Task: estimate the rVV10 result for As5P3 (P1) (42% unlike-species pairs, P1 ordering).
Answer: energy relative to the P1 order with 75% unlike pairs -11.40 meV/atom